Calculated properties

- MoCo2Ti in P4/mmm, at 10 GPa: DFT (LDA) (remark: doubtful: it includes the strain energy of another functional's geometry) enthalpy relative to the I4/mmm phase 8.68 meV/atom
- InGa3P2As2 in R3m, at 8 GPa: DFT-r2SCAN bulk modulus K 107 GPa
- V2Bi5O12 in C2/m, spins ferromagnetic: HSE12s magnetization M 0.05 μB/atom
- LiP3O8 in C2/m, #12: DD-r2SCANH calculated E_gap 9.19 eV
- AgNbWO6 in P-421m, #113: GW (G0W0 from r2SCAN) calculated E_gap 3.71 eV
- K2NaLaF6 in I4/m, #87: DFT-PBEsol calculated smallest direct gap 6.322 eV
- Ti8Ir in I4/mmm, #139, at a pressure of 4 GPa: PET-MAD-S 1.6 (machine-learned potential) mean atomic volume 16.0 Å^3/atom
- Ga7N3P3As in Imm2, #44: DFT-HSE06 calculated smallest direct gap 0.636 eV
- K5H4Cl in R-3m, #166: DFT-r2SCAN 50th-percentile optical transition energy 8.122 eV
- CaZrNb2O8 in I-4m2, #119, applied [110]–[001] shear of +1.5%: DFT-HSE06 optical absorption threshold at 10 per micron 5.868 eV, spectral reflectance at 589 nm 11.01 %, index of refraction n for 589 nm light 1.993, optical extinction coefficient at a wavelength of 589 nm 0.000, index of refraction n for 193 nm light 2.766, optical extinction coefficient at a wavelength of 193 nm 0.484
- AuBe5-type UNi5, (111) in-plane biaxial strain of +1.5%: DFT-PBEsol (remark: without LO-TO splitting) highest Γ-point phonon frequency 405 cm^-1
- TiMo2TaSi4 in Pmm2, #25: DFT-HSE06 average DOS within approximately ±0.2 eV of the Fermi level 0.261 states/eV per atom